Crystal, Symmetry, System, Functional, Result
MgZnO2, R3m, -1.5% uniaxial strain along [11-20], PET-OMat-S+D3(BJ) (machine-learned potential), "E_strained − E_unstrained 1.039 meV/atom; σ (uniaxial, tension positive) -1.897 GPa"
Nb2WVC4, Cm, -, HSE, atomic volume 11 Å³/atom